First-principles data

r2SCAN with a full core hole gives an O atom (of a hydroxyl; neighbours In at 2.25 Å (which has 6 O), In at 2.25 Å (6 O), In at 2.63 Å (6 O); H at 0.972 Å; 0.97 Å from the defect) at interstitial H (charge +1; as a hydroxyl; nearest metals Ga at 2.5 Å, In at 2.5 Å, In at 2.6 Å, In at 2.6 Å and In at 3.1 Å) in a-In-Ga-O (cation ratio In:Ga = 3:1) (remark: such values missed their lab check; a learned potential made the glass) an O K-edge NEXAFS onset shift referenced to the same atom without the defect of 2.18 eV and a ΔE<sub>centroid</sub> (O K-edge XAS, relative to the same atom without the defect) of 1.07 eV.
LAK with a full core hole on r2SCAN geometries gives an O atom (neighbours Ga at 1.93 Å (which has 5 O), Ga at 1.99 Å (5 O), In at 2.26 Å (6 O), In at 2.27 Å (6 O); 1.67 Å from the defect) at an O vacancy (charge +2; the missing O was bonded to 3 Ga; nearest metals Ga at 1.6 Å, Ga at 2.1 Å, Ga at 2.7 Å, Ga at 2.7 Å and In at 3.2 Å) in amorphous InGaZnO4 (cooled at 3 K/ps) (remark: such values missed their lab check; a learned potential made the glass; includes a lasting rearrangement of the glass) an O K-edge NEXAFS onset shift referenced to the same atom without the defect of 0.19 eV and a ΔE<sub>centroid</sub> (O K-edge XAS, relative to the same atom without the defect) of 0.17 eV.
LAK with a full core hole on r2SCAN geometries gives an O atom (neighbours Ga at 1.89 Å (which has 4 O), In at 2.22 Å (6 O), Zn at 2.25 Å (5 O), In at 2.46 Å (6 O), In at 2.54 Å (4 O); 3.01 Å from the defect) at an O vacancy (charge 0; the missing O was bonded to 1 In, 1 Ga and 1 Zn; nearest metals In at 1.8 Å, Ga at 2.5 Å, Zn at 2.6 Å, Zn at 2.7 Å and In at 3.3 Å) in amorphous indium gallium zinc oxide with an atomic ratio of In:Ga:Zn = 3:2:1 (remark: such values missed their lab check; a learned potential made the glass; it may ionize in a larger cell) an O K-edge NEXAFS onset shift referenced to the same atom without the defect of -0.62 eV and a ΔE<sub>centroid</sub> (O K-edge XAS, relative to the same atom without the defect) of -0.05 eV.
LAK with a full core hole on r2SCAN geometries predicts that an O atom (neighbours Ga at 1.81 Å (which has 4 O), Ga at 1.89 Å (5 O), Ga at 2.03 Å (5 O); 2.26 Å from the defect) at an O vacancy (charge +2; the missing O was bonded to 3 Ga; nearest metals Ga at 2.2 Å, Ga at 2.5 Å, Ga at 2.6 Å, Ga at 3.1 Å and Zn at 3.1 Å) in a-Ga-Zn-O (cation ratio Ga:Zn = 5:1) (remark: such values missed their lab check; a learned potential made the glass) has an O K-edge NEXAFS onset shift referenced to the same atom without the defect of -0.32 eV and a ΔE<sub>centroid</sub> (O K-edge XAS, relative to the same atom without the defect) of 0.16 eV.
r2SCAN with a full core hole predicts that an O atom (of a hydroxyl; neighbours Ga at 1.92 Å (which has 4 O), Ga at 1.94 Å (5 O); H at 0.990 Å; 0.99 Å from the defect) at interstitial H (charge +1; as a hydroxyl; nearest metals Ga at 2.4 Å, Ga at 2.4 Å, Ga at 2.6 Å, Ga at 2.9 Å and Ga at 2.9 Å) in a-Ga-Zn-O (cation ratio Ga:Zn = 2:1) (remark: such values missed their lab check; a learned potential made the glass; includes a lasting rearrangement of the glass) has an O K-edge NEXAFS onset shift referenced to the same atom without the defect of 1.76 eV and a ΔE<sub>centroid</sub> (O K-edge XAS, relative to the same atom without the defect) of 0.94 eV.
LAK with a full core hole on r2SCAN geometries predicts that an O atom (of a hydroxyl; neighbours Zn at 2.04 Å (which has 4 O), In at 2.20 Å (6 O), Zn at 2.25 Å (4 O); H at 0.965 Å; 0.97 Å from the defect) at interstitial H (charge +1; as a hydroxyl; nearest metals Zn at 2.6 Å, In at 2.7 Å, Zn at 2.8 Å, In at 2.9 Å and In at 3.2 Å) in a-In-Zn-O (cation ratio In:Zn = 5:1) (remark: such values missed their lab check; a learned potential made the glass) has an O K-edge NEXAFS onset shift referenced to the same atom without the defect of 1.84 eV and a ΔE<sub>centroid</sub> (O K-edge XAS, relative to the same atom without the defect) of 0.79 eV.
r2SCAN with a full core hole gives an O atom (of a hydroxyl; neighbours In at 2.15 Å (which has 6 O), In at 2.16 Å (6 O); H at 0.969 Å; 0.97 Å from the defect) at interstitial H (charge +1; as a hydroxyl; nearest metals In at 2.5 Å, In at 2.6 Å, In at 2.8 Å, Ga at 2.9 Å and In at 3.0 Å) in a-In-Ga-O (cation ratio In:Ga = 2:1) (remark: such values missed their lab check; a learned potential made the glass; includes a lasting rearrangement of the glass) an O K-edge NEXAFS onset shift referenced to the same atom without the defect of 1.06 eV and a ΔE<sub>centroid</sub> (O K-edge XAS, relative to the same atom without the defect) of 0.30 eV.
r2SCAN with half a core hole predicts that an O atom (neighbours Ga at 1.81 Å (which has 4 O), In at 2.07 Å (4 O), In at 2.42 Å (6 O); 2.03 Å from the defect) at an O vacancy (charge +2; the missing O was bonded to 1 In and 2 Ga; nearest metals Ga at 2.0 Å, In at 2.4 Å, Ga at 3.0 Å, Ga at 3.1 Å and Ga at 3.2 Å) in amorphous indium gallium zinc oxide with an atomic ratio of In:Ga:Zn = 1:2:1 (remark: such values missed their lab check; a learned potential made the glass) has an O K-edge NEXAFS onset shift referenced to the same atom without the defect of -0.06 eV and a ΔE<sub>centroid</sub> (O K-edge XAS, relative to the same atom without the defect) of -0.12 eV.
r2SCAN with a full core hole predicts that an O atom (neighbours In at 2.08 Å (which has 5 O), In at 2.10 Å (6 O), In at 2.13 Å (5 O); 2.38 Å from the defect) at an O vacancy (charge +2; the missing O was bonded to 3 In and 1 Ga; nearest metals In at 2.1 Å, Ga at 2.2 Å, In at 2.3 Å, In at 2.6 Å and Ga at 3.4 Å) in a-In-Ga-O (cation ratio In:Ga = 1:1) (remark: such values missed their lab check; a learned potential made the glass) has an O K-edge NEXAFS onset shift referenced to the same atom without the defect of -0.48 eV and a ΔE<sub>centroid</sub> (O K-edge XAS, relative to the same atom without the defect) of 0.28 eV.
r2SCAN with a full core hole gives an O atom (neighbours Ga at 1.86 Å (which has 5 O), Ga at 1.93 Å (5 O), In at 2.44 Å (6 O); 2.87 Å from the defect) at an O vacancy (charge +2; the missing O was bonded to 1 In and 2 Ga; nearest metals Ga at 2.1 Å, Ga at 2.4 Å, Ga at 2.8 Å, In at 3.2 Å and Ga at 3.4 Å) in a-In-Ga-O (cation ratio In:Ga = 1:2) (remark: such values missed their lab check; a learned potential made the glass; includes a lasting rearrangement of the glass) an O K-edge NEXAFS onset shift referenced to the same atom without the defect of -0.66 eV and a ΔE<sub>centroid</sub> (O K-edge XAS, relative to the same atom without the defect) of -0.15 eV.
r2SCAN with half a core hole gives the O atom (of those within 4 Å) whose 1s level changes most at an O vacancy (charge 0) in amorphous indium gallium zinc oxide with an atomic ratio of In:Ga:Zn = 2:1:1 (remark: such values missed their lab check; a learned potential made the glass; some sites may ionize in a larger cell; some sites include a lasting rearrangement of the glass) a highest value over 33 sites of the oxygen K-edge X-ray absorption onset shift, referenced to the same atom without the defect of 0.39 eV, a 1σ dispersion of the change in onset position of the oxygen K absorption edge over 33 sites of 0.38 eV, an avg. O K-edge XAS ΔE<sub>onset</sub> (4 sites bonded to 2 In + 1 Ga, ref. same atom without defect) of -0.37 eV, a shift of the O K-edge absorption onset relative to the same atom without the defect, mean over the 6 sites bonded to 2 In, 1 Ga and 1 Zn of -0.19 eV and an averaged shift in the absorption threshold energy of the O K edge relative to the same atom without the defect, 3 sites bonded to 3 In of -0.63 eV.
r2SCAN with half a core hole gives an O atom (neighbours Zn at 1.90 Å (which has 3 O), Zn at 1.97 Å (4 O), Zn at 2.02 Å (4 O), Zn at 2.05 Å (4 O); 2.74 Å from the defect) at an O vacancy (charge +2; the missing O was bonded to 1 Ga and 3 Zn; nearest metals Zn at 2.3 Å, Zn at 2.5 Å, Zn at 2.6 Å, Ga at 2.8 Å and Zn at 3.2 Å) in amorphous In-Ga-Zn oxide (In:Ga:Zn = 1:3:6) (remark: such values missed their lab check; a learned potential made the glass; includes a lasting rearrangement of the glass) an O K-edge NEXAFS onset shift referenced to the same atom without the defect of 0.13 eV and a ΔE<sub>centroid</sub> (O K-edge XAS, relative to the same atom without the defect) of -0.08 eV.
LAK with a full core hole on r2SCAN geometries predicts that an O atom (neighbours Zn at 1.88 Å (which has 3 O), Zn at 1.99 Å (4 O), Zn at 2.14 Å (4 O), In at 2.20 Å (6 O); 3.05 Å from the defect) at an O vacancy (charge +2; the missing O was bonded to 4 Zn; nearest metals Zn at 2.0 Å, Zn at 2.1 Å, Zn at 2.3 Å, Zn at 2.5 Å and Zn at 3.5 Å) in amorphous In-Zn oxide (In:Zn = 1:2) (remark: such values missed their lab check; a learned potential made the glass; includes a lasting rearrangement of the glass) has an O K-edge NEXAFS onset shift referenced to the same atom without the defect of -0.58 eV and a ΔE<sub>centroid</sub> (O K-edge XAS, relative to the same atom without the defect) of 0.02 eV.
r2SCAN with half a core hole predicts that an O atom (neighbours Ga at 1.82 Å (which has 4 O), Ga at 1.94 Å (3 O), Ga at 1.96 Å (5 O); 2.8 Å from the defect) at an O vacancy (charge 0; the missing O was bonded to 3 Ga; nearest metals Ga at 1.5 Å, Ga at 1.7 Å, Ga at 2.7 Å, Zn at 3.1 Å and Zn at 3.2 Å) in a-Ga-Zn-O (cation ratio Ga:Zn = 1:1) (remark: such values missed their lab check; a learned potential made the glass) has an O K-edge NEXAFS onset shift referenced to the same atom without the defect of -0.62 eV and a ΔE<sub>centroid</sub> (O K-edge XAS, relative to the same atom without the defect) of -0.18 eV.
LAK with a full core hole on r2SCAN geometries gives an O atom (of a hydroxyl; neighbours Zn at 2.07 Å (which has 4 O), In at 2.13 Å (6 O), In at 2.19 Å (5 O); H at 0.998 Å; 1.0 Å from the defect) at interstitial H (charge +1; as a hydroxyl; nearest metals Zn at 2.4 Å, Zn at 2.4 Å, In at 2.5 Å, In at 2.6 Å and Ga at 2.7 Å) in amorphous indium gallium zinc oxide with an atomic ratio of In:Ga:Zn = 2:1:2 (remark: such values missed their lab check; a learned potential made the glass) an O K-edge NEXAFS onset shift referenced to the same atom without the defect of 2.31 eV and a ΔE<sub>centroid</sub> (O K-edge XAS, relative to the same atom without the defect) of 1.43 eV.
r2SCAN with a full core hole gives an O atom (neighbours Zn at 1.97 Å (which has 4 O), In at 2.10 Å (6 O), In at 2.19 Å (4 O), In at 2.42 Å (7 O); 3.58 Å from the defect) at an O vacancy (charge 0; the missing O was bonded to 3 In and 1 Ga; nearest metals In at 1.9 Å, In at 2.1 Å, In at 2.3 Å, Ga at 2.9 Å and Zn at 3.3 Å) in amorphous indium gallium zinc oxide with an atomic ratio of In:Ga:Zn = 3:1:2 (remark: such values missed their lab check; a learned potential made the glass) an O K-edge NEXAFS onset shift referenced to the same atom without the defect of 0.32 eV and a ΔE<sub>centroid</sub> (O K-edge XAS, relative to the same atom without the defect) of 0.21 eV.
r2SCAN with half a core hole predicts that an O atom (neighbours Ga at 1.86 Å (which has 4 O), Zn at 1.93 Å (4 O), In at 2.13 Å (3 O); 2.64 Å from the defect) at an O vacancy (charge 0; the missing O was bonded to 1 In and 2 Zn; nearest metals Zn at 1.6 Å, Zn at 1.7 Å, In at 1.8 Å, Zn at 2.8 Å and In at 3.0 Å) in amorphous indium gallium zinc oxide with an atomic ratio of In:Ga:Zn = 1:1:4 (remark: such values missed their lab check; a learned potential made the glass) has an O K-edge NEXAFS onset shift referenced to the same atom without the defect of -0.19 eV and a ΔE<sub>centroid</sub> (O K-edge XAS, relative to the same atom without the defect) of -0.11 eV.
r2SCAN with a full core hole predicts that a hydroxyl's O at interstitial H (charge +1) in amorphous In-Ga-Zn oxide (In:Ga:Zn = 2:2:1) (remark: such values missed their lab check; a learned potential made the glass; some sites include a lasting rearrangement of the glass) has an avg. O K-edge XAS ΔE<sub>onset</sub> (3 sites bonded to 2 In + 1 Ga, ref. same atom without defect) of 2.00 eV, an avg. O K-edge XAS ΔE<sub>onset</sub> (4 sites bonded to 2 In + 1 Zn, ref. same atom without defect) of 2.05 eV, an averaged shift in the absorption threshold energy of the O K edge relative to the same atom without the defect, 4 sites bonded to 3 In of 1.82 eV, an avg. O K-edge XAS ΔE<sub>onset</sub> (5 sites bonded to 1 In + 1 Ga, ref. same atom without defect) of 1.26 eV, a shift of the O K-edge absorption onset relative to the same atom without the defect, mean over the 4 sites bonded to 1 In, 1 Ga and 1 Zn of 2.01 eV and an avg. O K-edge XAS ΔE<sub>onset</sub> (3 sites bonded to 1 In + 1 Zn, ref. same atom without defect) of 1.71 eV.
r2SCAN with a full core hole gives an O atom (of a hydroxyl; neighbours In at 2.14 Å (which has 6 O), In at 2.25 Å (6 O), In at 2.30 Å (6 O); H at 0.989 Å; 0.99 Å from the defect) at interstitial H (charge +1; as a hydroxyl; nearest metals In at 2.4 Å, In at 2.6 Å, In at 2.7 Å, In at 2.8 Å and In at 3.1 Å) in amorphous indium gallium zinc oxide with an atomic ratio of In:Ga:Zn = 10:1:1 (remark: such values missed their lab check; a learned potential made the glass) an O K-edge NEXAFS onset shift referenced to the same atom without the defect of 2.25 eV and a ΔE<sub>centroid</sub> (O K-edge XAS, relative to the same atom without the defect) of 1.27 eV.
LAK with a full core hole on r2SCAN geometries gives an O atom (neighbours Ga at 1.93 Å (which has 4 O), Ga at 1.93 Å (4 O), Zn at 1.99 Å (4 O), Zn at 2.16 Å (4 O); 1.76 Å from the defect) at an O vacancy (charge +2; the missing O was bonded to 1 In, 1 Ga and 2 Zn; nearest metals Ga at 2.0 Å, Zn at 2.1 Å, Zn at 2.5 Å, In at 2.7 Å and Ga at 3.5 Å) in amorphous indium gallium zinc oxide with an atomic ratio of In:Ga:Zn = 1:3:2 (remark: such values missed their lab check; a learned potential made the glass; includes a lasting rearrangement of the glass) an O K-edge NEXAFS onset shift referenced to the same atom without the defect of 0.39 eV and a ΔE<sub>centroid</sub> (O K-edge XAS, relative to the same atom without the defect) of -0.14 eV.
LAK with a full core hole on r2SCAN geometries gives an O atom (neighbours Zn at 1.98 Å (which has 4 O), In at 2.05 Å (4 O), In at 2.07 Å (5 O); 2.35 Å from the defect) at an O vacancy (charge +2; the missing O was bonded to 2 In and 2 Zn; nearest metals In at 2.4 Å, In at 2.5 Å, Zn at 2.6 Å, Zn at 2.6 Å and Zn at 3.4 Å) in a-In-Zn-O (cation ratio In:Zn = 1:5) (remark: such values missed their lab check; a learned potential made the glass) an O K-edge NEXAFS onset shift referenced to the same atom without the defect of -0.02 eV and a ΔE<sub>centroid</sub> (O K-edge XAS, relative to the same atom without the defect) of -0.15 eV.
r2SCAN with a full core hole gives an O atom (of a hydroxyl; neighbours Ga at 1.97 Å (which has 5 O), Ga at 2.03 Å (5 O); H at 0.976 Å; 0.98 Å from the defect) at interstitial H (charge +1; as a hydroxyl; nearest metals Ga at 2.5 Å, Ga at 2.5 Å, Ga at 2.7 Å, Ga at 2.7 Å and Ga at 2.8 Å) in amorphous In-Ga-Zn oxide (In:Ga:Zn = 1:4:1) (remark: such values missed their lab check; a learned potential made the glass) an O K-edge NEXAFS onset shift referenced to the same atom without the defect of 1.71 eV and a ΔE<sub>centroid</sub> (O K-edge XAS, relative to the same atom without the defect) of 0.64 eV.
r2SCAN with a full core hole predicts that an O atom (neighbours In at 2.01 Å (which has 4 O), In at 2.14 Å (5 O), In at 2.24 Å (6 O); 2.52 Å from the defect) at an O vacancy (charge 0; the missing O was bonded to 2 In and 1 Ga; nearest metals In at 1.6 Å, Ga at 1.7 Å, In at 2.2 Å, In at 3.1 Å and Zn at 3.5 Å) in amorphous In-Ga-Zn oxide (In:Ga:Zn = 3:1:1) (remark: such values missed their lab check; a learned potential made the glass) has an O K-edge NEXAFS onset shift referenced to the same atom without the defect of -0.26 eV and a ΔE<sub>centroid</sub> (O K-edge XAS, relative to the same atom without the defect) of -0.20 eV.
LAK with a full core hole on r2SCAN geometries gives an O atom (of a hydroxyl; neighbours In at 2.28 Å (which has 6 O), In at 2.41 Å (6 O), In at 2.48 Å (6 O); H at 0.965 Å; 0.97 Å from the defect) at interstitial H (charge +1; as a hydroxyl; nearest metals In at 2.7 Å, Zn at 2.7 Å, Zn at 2.8 Å, In at 2.8 Å and In at 2.9 Å) in amorphous In-Ga-Zn oxide (In:Ga:Zn = 4:1:1) (remark: such values missed their lab check; a learned potential made the glass) an O K-edge NEXAFS onset shift referenced to the same atom without the defect of 1.64 eV and a ΔE<sub>centroid</sub> (O K-edge XAS, relative to the same atom without the defect) of 1.01 eV.
r2SCAN with half a core hole predicts that an O atom (neighbours Ga at 1.88 Å (which has 4 O), Ga at 1.89 Å (4 O), Ga at 1.98 Å (4 O); 2.21 Å from the defect) at an O vacancy (charge +2; the missing O was bonded to 1 In and 2 Ga; nearest metals Ga at 2.1 Å, Ga at 2.4 Å, In at 2.5 Å, Ga at 3.6 Å and Ga at 3.6 Å) in a-In-Ga-O (cation ratio In:Ga = 1:5) (remark: such values missed their lab check; a learned potential made the glass; includes a lasting rearrangement of the glass) has an O K-edge NEXAFS onset shift referenced to the same atom without the defect of 0.71 eV and a ΔE<sub>centroid</sub> (O K-edge XAS, relative to the same atom without the defect) of -0.10 eV.
r2SCAN with half a core hole predicts that an O atom (of a hydroxyl; neighbours Ga at 1.83 Å (which has 4 O), Ga at 1.94 Å (4 O); H at 1.006 Å; 1.01 Å from the defect) at interstitial H (charge +1; as a hydroxyl; nearest metals Ga at 2.3 Å, Ga at 2.4 Å, Ga at 2.4 Å, Ga at 2.5 Å and Ga at 2.9 Å) in amorphous Ga2O3 (remark: such values missed their lab check; a learned potential made the glass) has an O K-edge NEXAFS onset shift referenced to the same atom without the defect of 2.20 eV and a ΔE<sub>centroid</sub> (O K-edge XAS, relative to the same atom without the defect) of 1.67 eV.